Crystal	Case	Theory	Result
second transition state in the aqueous cleavage of the Ge-O bond of Ge(OH)3-OSi(OH)3 (a cluster model of SiGe's oxide) by OH⁻	3 further explicit waters, etchant at 1 mol/L, associative path; at this point: Ge-O breaks	B3LYP-D4/C-PCM	interatomic distance r(Ge-O) for the bond to the departing group 2.548 angstrom; imaginary frequency magnitude 92 cm^-1
transition state 3 in the aqueous-phase Ge–O scission of the GeO2 model cluster GeCl3-OGeH3 by HF	3 further explicit waters, etchant at 1 mol/L, associative path; at this point: Ge-O breaks and H transfer	B3LYP-D4/C-PCM	interatomic distance r(Ge-O) for the bond to the departing group 3.092 angstrom; imaginary frequency magnitude 34 cm^-1
second transition state in the aqueous cleavage of the Ge-O bond of Ge(OH)3-OSi(OH)3 (a cluster model of SiGe's oxide) by HF	3 further explicit waters, etchant at 1 mol/L, associative path; at this point: H transfer	B3LYP-D4/C-PCM	interatomic distance r(Ge-O) for the bond to the departing group 1.975 angstrom; imaginary frequency magnitude 367 cm^-1
aqueous-phase GeF3-OSiH3	reactant, before attack at the bond written as a dash	B3LYP-D4/C-PCM	interatomic distance r(Ge-O) for the bond to the departing group 1.712 angstrom